Computed values

RPBE//rev-vdW-DF2 predicts that the reaction Ru(chd)(CO)3* → Ru(cyclo[CH2CHCHCHCHCH])(CO)3* + H* on Ru(10-15) precovered with 5.9 O per nm² (1.69 nm² cell, chd: 1,3-cyclohexadiene) (remark: the layer rearranges into a higher form than its reference, and a lower one may exist; the search may have missed a lower arrangement of the layer) has an ETS − E(gas-phase reactant) of 1.66 eV.
RPBE//rev-vdW-DF2 gives the decomposition of surface-bound MoO2Br2 to surface-bound MoO2Br and Br on Mo(110) with 10.7 coadsorbed CO per nm² (1.12 nm² cell) (remark: the saddle has no imaginary mode on a rigid slab; any barrier to entering the layer is left out) an ETS − E(gas-phase reactant) of 2.77 eV.
optB88-vdW//rev-vdW-DF2 predicts that the HCOOH* → COOH* + H* step on the (111) facet of Ir precovered with 1.9 hfac per nm² (1.61 nm² cell, hfac: hexafluoroacetylacetonate) (remark: the same calculation in rev-vdW-DF2 missed its lab check on clean surfaces' barriers; any barrier to entering the layer is left out) has an ETS − E(gas-phase reactant) of -0.07 eV.
optB88-vdW//rev-vdW-DF2 predicts that the reaction NiCp(NO)* → Ni(cyclo[CCHCHCHCH])(NO)* + H* on Al/Ni-terminated NiAl(110) precovered with 22.4 Ni per nm² (0.94 nm² cell) (remark: the same calculation in rev-vdW-DF2 missed its lab check on clean surfaces' barriers; the surface itself rearranges; the layer rearranges into a higher form than its reference, and a lower one may exist) has an ETS − E(gas-phase reactant) of -2.85 eV.
optB88-vdW//rev-vdW-DF2 gives O2(ads) → 2 O(ads) on Rh(111) covered with 3.0 PF3 nm⁻² (1.01 nm² cell) (remark: the same calculation in rev-vdW-DF2 missed its lab check on clean surfaces' barriers; any barrier to entering the layer is left out) an ETS − E(gas-phase reactant) of -1.66 eV.
rev-vdW-DF2 gives the reaction AlH3(N(CH3)3)* → AlH2(N(CH3)3)* + H* on Al-terminated RuAl(100) precovered with 2.5 (EtCp) per nm² (1.61 nm² cell) (remark: this method missed its lab check on clean surfaces' barriers; the layer rearranges into a higher form than its reference, and a lower one may exist; the search may have missed a lower arrangement of the layer; any barrier to entering the layer is left out) an ETS − E(gas-phase reactant) of -0.15 eV.